Simulation summary

We ran HSE06+D3 on C6H6AlIO2 (P-1) (pressurized to 2 GPa) and found that its maximum first-shell bond length around aluminum is 1.714 Å and its relative change in volume ΔV/V0 is -11.70 %.

When C6H18AlCl3N2 (Pnma) (+1% axial strain in the [100] direction) is calculated with HSE06+D3, the maximum first-shell bond length around aluminum is 2.183 Å and the mean transverse strain ε_trans is -0.355 %.

We ran DFT-PBEsol on AlMn2B2 MAB phase ((100) plane strained biaxially by +1.2%) and found that its maximum first-shell bond length around aluminum is 2.286 Å and its εzz (z normal to the (100) plane) is -0.801 %.

We ran DFT (r2SCAN) on PtCu3Al (Imm2) and found that its maximum first-shell bond length around aluminum is 2.875 Å.

We ran DFT (r2SCAN) on Al4NAs3 (Amm2) (pressurized to 6 GPa) and found that its maximum first-shell bond length around aluminum is 2.319 Å and its relative change in volume ΔV/V0 is -5.898 %.

When Al4Ni3Co (Pmmm) ((100) plane strained biaxially by +2%) is calculated with DFT (r2SCAN), the maximum first-shell bond length around aluminum is 2.509 Å and the εzz (z normal to the (100) plane) is -1.825 %.

When AlO (Imm2) is calculated with hybrid DFT (HSE06), the maximum first-shell bond length around aluminum is 1.814 Å.

We ran hybrid DFT (HSE06) on Al2Mg3P4 (C2/c) (pressurized to 1.5 GPa) and found that its maximum first-shell bond length around aluminum is 2.387 Å and its relative change in volume ΔV/V0 is -2.853 %.

When Ru2CuAl6 (C2/m) (+1.2% uniaxial strain along [100]) is calculated with DFT (r2SCAN), the maximum first-shell bond length around aluminum is 3.157 Å and the mean transverse strain ε_trans is -0.369 %.

When Al4AuNiSr2 (Amm2) ((001) plane strained biaxially by -1%) is calculated with DFT (r2SCAN), the maximum first-shell bond length around aluminum is 2.980 Å and the εzz (z normal to the (001) plane) is 0.696 %.

When Ga4AlAs3Sb2 (Imm2) (at 1 GPa) is calculated with hybrid DFT (HSE06), the maximum first-shell bond length around aluminum is 2.473 Å and the relative change in volume ΔV/V0 is -1.415 %.

When AlHg2CuTe4 (Pmn2_1) is calculated with DFT (r2SCAN), the maximum first-shell bond length around aluminum is 2.650 Å.

We ran DFT (r2SCAN) on GaAlFe2K2H12 (C2) ((001) plane strained biaxially by +3%) and found that its maximum first-shell bond length around aluminum is 1.812 Å and its εzz (z normal to the (001) plane) is -2.061 %.

When AlYO3 (Pnma) is calculated with hybrid DFT (HSE06), the maximum first-shell bond length around aluminum is 1.923 Å.

We ran DFT (r2SCAN) on Al12NiCo (P-1) (+1.2% axial strain in the [001] direction) and found that its maximum first-shell bond length around aluminum is 3.008 Å.

When AlInCu2S2Se2 (P1) (pressurized to 1.5 GPa) is calculated with hybrid DFT (HSE06), the maximum first-shell bond length around aluminum is 2.391 Å and the relative change in volume ΔV/V0 is -1.677 %.